{"compound": "Na4Ag3AuTe2Se2", "space_group": "Fmm2", "method": "DFT-PBEsol", "formation energy per atom [eV per atom]": -0.52}
{"compound": "VScSi2S2", "space_group": "P4mm", "system": "substitutional Ti impurity at the vanadium site, 1-in-4 replacement", "method": "PW91", "N(E) within ~0.4 eV of EF [states/eV per atom]": 0.415}
{"compound": "(11-20) ZnMgO2 surface", "space_group": "P3m1", "system": "4.9 Å slab", "method": "DFT (r2SCAN)", "ionization energy [eV]": 5.86}
{"compound": "Ag2NiSn", "space_group": "Pmn21", "method": "DFT-PBEsol", "average volume per atom [Å³ per atom]": 16.1}
{"compound": "In2SeS", "space_group": "Pm", "system": "ultrathin sheet, 1L", "method": "HSE06@PBE", "computed energy gap [eV]": 2.47}
{"compound": "TlGaSSe", "space_group": "P3m1", "system": "sheet, 3 layers", "method": "SevenNet-0+D3(BJ) (machine-learned potential)", "cleavage energy [J/m²]": 0.43}
{"compound": "strontianite (SrCO3)", "space_group": "Pnma", "system": "(001) surface, 16.8 Å film", "method": "HSE06@PBE", "EA [eV]": 0.64}
{"compound": "InTi2C", "space_group": "P63/mmc", "method": "DFT-PBE", "average volume per atom [Å³ per atom]": 15.2}